monoclinic HfO₂, nearest-neighbor Mg_Hf–W_Hf pair, charge 0, atom: W with 7 O at 1.82 to 2.22 Å, part of the defect
functional: DFT (r2SCAN)
W Bader charge q (ground state): 3.03 e

clean Ta(110), ordered monolayer of the carboxylic acid C9H18O2 (R-COOH → RCOO* + ½ H2, R = octyl)
functional: BEEF-vdW on rev-vdW-DF2 geometries
remark: not checked against measurements; a small difference, which magnifies errors; at one density or more, a carboxylate has bent over, and binds through its carbon too
reaction energy ΔEr per molecule inserted into the monolayer (from 4.35 to 5.21 molecules/nm², negative if downhill): -1.6 eV

amorphous In-Ga oxide (In:Ga = 1:5), Ga atom (bonded to 4 O; to 5 O without the defect; 2.59 Å from the defect) at an O vacancy with two H 4.2 and 7.2 Å away (charge +2; as one H on metal and a hydroxyl; the missing O was bonded to 3 Ga; the metals nearest to the vacant site are Ga at 1.9 Å, Ga at 2.2 Å, Ga at 2.3 Å, Ga at 3.0 Å and Ga at 3.0 Å)
functional: HSE06 on r²SCAN geometries
remark: such values missed their lab check; a learned potential made the glass
quadrupole interaction constant C_Q of the ⁷¹Ga nucleus: 20.4 MHz

gas-phase reaction CuCp(PMe3) → CuCp + PMe3
functional: PBE0-D3(BJ)
remark: this method missed its lab check
ΔrS(298 K, 1 bar): 144 J/(mol K)

C-doped GaAlAs₂ (P-4m2, 1.56% of As sites substituted, 3.4×10²⁰ cm⁻³), chemically ordered alloy, periodic neutral impurities, r2SCAN lattice of the undoped host, spin-orbit coupling neglected
functional: TASK on r²SCAN geometries
remark: not checked against measurements
Fermi level penetration into the valence band (rigid bands of the pure host, same hole density): 0.126 eV
density of states at EF with the host bands unperturbed and EF shifted to give the same hole concentration: 4.5e+21 per eV per cm³

free-standing HfO₂ slab (parent phase: polar orthorhombic Pca21, orientation: (111), cation layers: 6), polarization along c, 1×2 surface cell, positive and negative polar surfaces bearing 2 OH⁻ and 2 H⁺ respectively, Al-doped (2 on Hf sites, with 1 O vacancy, per 90 Å² cell), dopants in the surface cation layer on the positive side
functional: LDA on r²SCAN+rVV10 geometries
remark: not checked against measurements; includes a lasting rearrangement of the host
Al incorporation energy with corundum as the source and monoclinic HfO₂ as the sink: 0.438 eV per Al

TS2 for aqueous cleavage of the Ge-Ge bond of GeH₂(GeH₃)-GeH₃ (germanium cluster model) by HF₂⁻, 4 further explicit waters, etchant at 1 mol/L, direct path with no adduct; at this point: H transfer
functional: B3LYP-D4/C-PCM
remark: the vibrations don't confirm a saddle
Ge-Ge bond distance (bond to the leaving group): 3.702 Å
imaginary frequency magnitude: 25 cm⁻¹

gas-phase protolysis Rh(CH2CHCH2)3 + CH3C(O)OH → Rh(CH2CHCH2)2(CH3C(O)O) + CH3CHCH2
functional: PBE0-D3(BJ)//ωB97X-D3(BJ)
remark: the same calculation in ωB97M-V missed its lab check on activation energies; part of the path wasn't followed, so the barrier may be higher
Δ‡H at 298 K (singlet PES, referenced to separated reactants): 50.5 kJ mol⁻¹

amorphous GaZnO_x (Ga/Zn = 1/2), O atom (of a hydroxyl; neighbours Zn at 2.05 Å (which has 3 O), Zn at 2.08 Å (5 O), Zn at 2.16 Å (5 O); H at 0.968 Å; 0.97 Å from the defect) at interstitial H (charge -1; as a hydroxyl; nearest metals Zn at 2.2 Å, Zn at 2.4 Å, Zn at 2.4 Å, Zn at 2.4 Å and Zn at 2.7 Å)
functional: r²SCAN ΔSCF
remark: a learned potential made the glass; metals trap two of the electrons, and in HSE06 such forms are almost never as stable as charge +1; includes a lasting rearrangement of the glass; without the cell's charged background, about 0.2 eV higher per unit of positive charge
O 1s core-level binding energy shift relative to the O average in the defect-free film: 1.07 eV

amorphous InGaZnO4 with 6.9 OH per nm², band of the bend of OH bonded to Ga (the lower in wavenumber of 2 such; one mode per cell) at the reacting site before the step O-GaMe2* + H2O → O-GaMe(OH)* + CH4 (earlier: GaMe3 binds at O-H and loses Me as CH4), 1.2 nm² cell
functional: rev-vdW-DF2
remark: not checked against measurements; one small patch, and a learned potential made the glass
out-of-plane IR intensity per cell: 10 km/mol

I-loss step SiI₃OCH(CH₂N(CH₃)₂)(CH₃)* → SiI₂OCH(CH₂N(CH₃)₂)(CH₃)* + I* on the mixed Ni/Si-terminated NiSi(010) slab (axes b < a < c)
functional: harmonic transition-state theory on optB88-vdW//rev-vdW-DF2
remark: the same calculation in rev-vdW-DF2 missed its lab check on barriers; the surface itself rearranges; it probably has a faster way to split
200 °C forward rate constant, log10(k/s⁻¹): 11.3
300 °C forward rate constant, log10(k/s⁻¹): 11.5
400 °C forward rate constant, log10(k/s⁻¹): 11.7
log10 of the reverse rate constant in s⁻¹ at 300 °C, per site at unit coverages: -3.0

amorphous oxide with a metal composition of In:Ga:Zn = 10:1:1, In atom (bonded to 6 O; 3.97 Å from the defect) at an O vacancy with one H 3.3 Å away (charge -1; as H on metal; the missing O was bonded to 2 Ga and 1 Zn; the metals nearest to the vacant site are Ga at 1.6 Å, In at 2.0 Å, Ga at 2.2 Å, Zn at 3.3 Å and In at 3.7 Å)
functional: DFT (r2SCAN)
remark: such values missed their lab check, which had only other elements; a learned potential made the glass; it may ionize in a larger cell; metals trap two of the electrons, and in HSE06 such forms are almost never as stable as charge +1; includes a lasting rearrangement of the glass
C_Q(¹¹⁵In): 57 MHz
asymmetry parameter η of the electric field gradient tensor: 0.74

α-cristobalite SiO2(101) with 4.9 single silanols per nm², band of the symmetric C-H stretch of CH2 bonded to C and N (mixed with the symmetric C-H stretch of CH3 bonded to C; 2 modes per cell) at the reacting site after the step O-SiMe3* + SiH2(NEt2)2 → O-SiH2(NEt2)* + SiMe3(NEt2) (earlier: SiMe3(NMe2) binds at O-H and loses NMe2 as HNMe2), 1.6 nm² cell
functional: r²SCAN+rVV10
remark: not checked against measurements; the product may have lower forms
out-of-plane IR intensity per cell: 22 km/mol

F-passivated 2×1 Si(100) surface with each dimer atom capped by a single F, one impact of a neutral 50 eV Ar atom, incidence angle 55° to the normal, impact parameters 1.84 Å (F, 1.5 Å above the top) and 1.23 Å (F, 1.5 Å above the top), 0 K, depth zero at the highest host atom, positive inward, negative outward
functional: r²SCAN molecular dynamics
remark: one trajectory, not a mean
total kinetic energy of the slab atoms after 421.3 fs: 10.17 eV
total kinetic energy of the slab atoms after 463.3 fs: 9.68 eV
total kinetic energy of the slab atoms after 505.3 fs: 9.58 eV

V_O near the SiO₂/polar-face 4H-SiC interface (model 3), 0.6 Å into the amorphous SiO2 from interface 2, the C face, (000-1), of 4H-SiC against SiO2, at a site bonded to 1 C + 1 Si
functional: HISS
remark: one site in one model; one charge is only metastable; not converged with the cell's size; the same calculation in HSE06 missed its lab check
+2/+1 CTL referenced to the 4H-SiC VBM: -0.32 eV
+2/0 CTL referenced to the 4H-SiC VBM: -0.88 eV
+1/0 CTL referenced to the 4H-SiC VBM: -1.44 eV

diamond-cubic Ge (Fd-3m), Ti on Ge's site, with the pure elements as reservoirs
functional: hybrid DFT (HSE06)
remark: an unsure finite-size correction; a hybrid suits this metal reservoir poorly; not checked against measurements
defect formation energy ΔHD,q (q = -1, EF = EV): 1.94 eV

SiHF₂N(CH₃)₂ + HF → SiF₃N(CH₃)₂ + H₂ (gas-phase protonolysis)
functional: transition-state theory with Eckart tunneling on ωB97M-V//ωB97X-D3(BJ)
remark: this method missed its lab check on rates
log10 k at 100 °C (high-pressure limit, k in cm³ molecule⁻¹ s⁻¹): -28.2
log10 k at 200 °C (high-pressure limit, k in cm³ molecule⁻¹ s⁻¹): -25.2
log10 k at 300 °C (high-pressure limit, k in cm³ molecule⁻¹ s⁻¹): -23.1
log10 k at 400 °C (high-pressure limit, k in cm³ molecule⁻¹ s⁻¹): -21.7

the gas-phase ion-pair formation e⁻ + BH(tBu)2 → BH(tBu)⁺ (rearranged) + tBu⁻ + e⁻
functional: ωB97M-V//ωB97X-D3(BJ)
remark: not checked against measurements
minimum energy thermochemically required for the reaction at 0 K: 9.84 eV

organosilicate glass (SiCOH) with one methyl group to three Si (modelled as Si30C10O55H30), reaction Si-CH3 + H2S → Si-SH + CH4 of one molecule with one Si-CH3 bond, at one 1.84 Å bond picked as typical, with the attacked Si bonded to 3 O and 1 C, and the leaving C to 3 H and 1 Si at angles of 107°, 113° and 114° to the bond
functional: transition-state theory on r²SCAN+rVV10
remark: not checked against measurements; the glass is a bond-switching model; no tunnelling or back reaction
log10 of the attempt frequency in s⁻¹ at 25 °C, including the zero-point energy factor: 11.5
log10 rate coefficient (s⁻¹, molecule already at the bond, 400 °C): -9.0
log10 of the reaction rate per bond in s⁻¹ at 400 °C, in equilibrium with the gas at 1 bar: -12.2
log10 of the attempt frequency in s⁻¹ at 400 °C, including the zero-point energy factor: 11.1
log10 rate coefficient (s⁻¹, molecule already at the bond, 900 °C): -0.6
log10 of the reaction rate per bond in s⁻¹ at 900 °C, in equilibrium with the gas at 1 bar: -4.6

SiC (#186), Cl on C's site at the Si core of the basal 90° Shockley partial, 4H polytype, Burgers vector 1/3⟨1-100⟩, line along ⟨11-20⟩, glide plane (0001), core structure: glide set, with the double-period reconstruction, one defect per 12.3 Å of line
functional: DFT (r2SCAN)
nearest-neighbour distance of Cl in the bulk, charge state +3: 2.28 Å
Löwdin charge of Cl in the bulk, charge state +3: 0.12 e

Ruddlesden-Popper Ba4Hf3O10, (001) film at 0% biaxial strain, space group I4/mmm, the ideal Ruddlesden-Popper cell's axes a ≤ b
functional: DFT-PBEsol
remark: the same calculation in r2SCAN+rVV10 missed its lab check; its symmetry isn't settled; r2SCAN+rVV10 missed a lab check of how strain shifts anatase's soft mode
soft TO mode frequency for E ∥ a: 99 cm⁻¹
wavenumber of the soft transverse optical phonon polarised along b: 99 cm⁻¹
c-axis soft-mode frequency: 114 cm⁻¹
soft-mode share of the a-axis lattice permittivity: 0.49
Δε_soft/ε_ion along b: 0.49
fraction of the c-axis ionic permittivity due to the soft mode: 0.15

the reaction Si3H8* → SiH3SiH2SiH2* + H* on Si-terminated IrSi(011) (axes b < a < c) precovered with 8.9 Cl per nm², 1.57 nm² cell
functional: rev-vdW-DF2
remark: not checked against measurements
surface reaction energy ΔE, each adsorbate in its own cell: -1.32 eV

wurtzite GaN (P63mc), Cd on Ga's site next to Zn on Ga's site, net spin 1 μB at charge -1 and 0 μB at charge -2, in a metastable form at charge -2
functional: hybrid DFT (HSE06)
remark: the pair isn't bound at some charges; from an extrapolated curve; such barriers missed their lab check, and real ones can be far lower
classical thermal barrier for hole capture from the 1D configuration-coordinate model, starting charge state -2: 0.80 eV

the reaction AlH(CH3)2* → Al(CH3)2* + H* on Al/Co-terminated CoAl(110) precovered with 14.3 Al per nm², 0.91 nm² cell
functional: harmonic transition-state theory on r²SCAN+rVV10//rev-vdW-DF2
remark: the same calculation in rev-vdW-DF2 missed its lab check on clean surfaces' barriers; the slab's lower magnetic state isn't used
log10 of the reaction probability per incident gas molecule at 300 °C: 0.0

wurtzite AlN (P63mc), Ca on Al's site, charge 0, spin 1/2, about Cs symmetry
functional: PBEsol on HSE06 geometries
total aluminum spin population: 0.01 electrons
total calcium spin population: 0.05 electrons
total nitrogen spin population: 0.94 electrons

CuBr(110), reaction Cu(PMe3)* + Br* → Cu vacancy + CuBr(PMe3)(g) at a top Cu atom (originally bonded to 3 Br), 1.78 nm² cell
functional: RPBE//r²SCAN+rVV10
remark: not checked against measurements; the whole slab distorted, so it may not be the real surface
E_des(etch product): 0.13 eV

Sb-doped 2H-MoS₂ (P63/mmc) with 2.08% of S sites substituted (7.7×10²⁰ cm⁻³), bulk layered material, ordered neutral dopants, lattice constants fixed at pristine r2SCAN+rVV10 values, SOC neglected
functional: TASK on r²SCAN+rVV10 geometries
remark: not checked against measurements
penetration of the Fermi level into the valence band: 0.358 eV
conduction band edge energy measured from the Fermi level: 1.491 eV

clean Ti(0001), ordered monolayer of the carboxylic acid C11H5F17O2 (R-COOH → RCOO* + ½ H2, R = 1H,1H,2H,2H-perfluorodecyl), 2.25 molecules/nm², 1 per cell
functional: optB88-vdW on rev-vdW-DF2 geometries
remark: this kind of calculation missed its lab check; r2SCAN+rVV10's magnetism here may be an artefact; such changes were mostly too negative; noisy by about 0.05 eV; a carboxylate has bent over, and binds through its carbon too; without spin, though the layer may be magnetic
work function change upon coating: -0.90 eV

In₂O₃ in the amorphous state, In atom (bonded to 5 O; 3.70 Å from the defect) at interstitial H (charge +1; as a hydroxyl; nearest metals In at 2.5 Å, In at 2.6 Å, In at 2.6 Å, In at 3.0 Å and In at 3.4 Å)
functional: DFT (r2SCAN)
remark: such values missed their lab check, which had only other elements; a learned potential made the glass
C_Q(¹¹⁵In): 146 MHz
asymmetry parameter η of the electric field gradient tensor: 0.32

(001)Si/SiO₂ structure at 1.5% equibiaxial compressive strain, O atom (bonded to 2 Si at 1.55 to 1.70 Å with an angle of 173°; 3.2 Å from the defect's centre; 5.7 Å into the amorphous SiO2 from the interface) at interstitial H (charge -1; 5.1 Å into the amorphous SiO2 from the interface) in a stack
functional: PBEsol ΔSCF on HSE06 geometries
remark: atoms' shifts narrowly missed their lab check; one small model of the interface
oxygen 1s binding energy minus its average over the interior of the amorphous SiO₂ lacking the defect: -2.28 eV
O 1s ΔBE (initial-state part, ref. mean BE inside a-SiO₂ without the defect): -2.21 eV
O 1s binding energy shift arising from final-state effects, relative to the average line inside the amorphous SiO₂ in the absence of the defect: -0.07 eV

gaseous Mo(CO)5(NMe3), name: pentacarbonyl(trimethylamine)molybdenum
functional: ωB97M-V without VV10//ωB97X-D3(BJ)
remark: not checked against measurements
mean static electronic polarizability volume α′: 25.3 Å³

O vacancy decorated with 2 F atoms in the interfacial region of orthorhombic HfO₂(100) on amorphous SiO₂, in orthorhombic HfO₂, 0.3 Å from interface 1
functional: HISS
remark: one site in one model; not checked against measurements
−ΔE for the capture of 2 free F atoms, with q = +2 before and after capture: 5.90 eV
−ΔE for the capture of 2 free F atoms, with q = 0 before and after capture: 10.76 eV
binding energy (positive if bound) relative to 2 free F atoms (Fermi level at the VBM of orthorhombic HfO2): 5.90 eV
binding energy (positive if bound) relative to 2 free F atoms (Fermi level at mid-gap of orthorhombic HfO2): 8.76 eV
binding energy (positive if bound) relative to 2 free F atoms (Fermi level at the CBM of orthorhombic HfO2): 8.55 eV